According to DFT-PBEsol, a (0 0 1) slab of Co3NbTi2 (Imma, #74) (film thickness 11.7 Å) has a surface energy of 2.5 J/m2.

At the DFT-HSE06 level, a (10-10) slab of HfN (P6_3/mmc, #194) (film thickness 10.8 Å) (remark: doubtful: it includes the strain energy of another functional's geometry) shows a surface energy of 2.2 J/m2.